formula, symmetry, case, functional, remark, result
RuTi2, "Fm-3m, #225", -, DFT (PBEsol), -, mean atomic volume 17.4 A^3/atom
Sc2CoZrO6, "Fm-3m, #225", -, DFT (PBE), -, "mass per unit volume 4.871 g/cc; average nearest-neighbor distance 2.032 Å; lattice constant a 7.710 Å; ⟨d_NN⟩ (Sc site, 12-fold coordination) 2.727 Å"
GeGa4Te7, P-3m1, -, DFT (LDA), doubtful: it includes the strain energy of another functional's geometry, formation enthalpy -0.15 eV per atom
HfPtSi, "F-43m, #216", +3% uniaxial deformation along [001], GW (G0W0 from PBE), -, computed E_g 1.49 eV